Calculated properties

unsupported (100) film of bct (P42/mnm) GaN, 6 cation layers thick, indexed on a 5.5 × 5.5 × 3.2 Å cell, 2×1 cell, with 4 H2O taken up on each face per 35 Å² cell by r2SCAN on r2SCAN+rVV10 geometries (remark: not checked against measurements) → energy above the bulk hexagonal wurtzite phase (P63mc) plus free H2O at 0 K -147.4 meV per cation, energy of the bulk phase the film was cut from, relative to bulk wurtzite (P63mc) 112.8 meV per cation